formula	case	functional	remark	−E_form per atom of the adsorbed cluster, relative to isolated adatoms (positive = stable) [eV]	adatom detachment energy (one atom, final state an isolated adatom) [eV]	average binding energy per atom of the supported cluster, free-atom reference (positive = bound) [eV]
adsorbed In2 cluster on otherwise adsorbate-free wurtzite ZnO(10-10)	lowest-energy structure found, unreacted with the surface	rev-vdW-DF2	the same calculation in r2SCAN+rVV10 missed its lab check	-0.29	-0.59	2.12